HSE06+D3(BJ) run on monoclinic Sn₃Pt₂S₁₀ (#12), atomically thin sheet, 2L finished: conduction band minimum below the vacuum level = 4.54 eV
HSE12s run on trigonal Cs₂LiCrBr₆(112̄0) slab (#164), 11.2-Å-thick slab finished: conduction band minimum below the vacuum level = 4.25 eV